{"compound": "NiAlSb", "space_group": "F-43m", "method": "PBEsol+DMFT", "largest screened d-shell local moment in the paramagnetic phase [Bohr magnetons]": 0.030, "max. instantaneous d moment [Bohr magnetons]": 0.942, "quasiparticle mass enhancement": 1.097}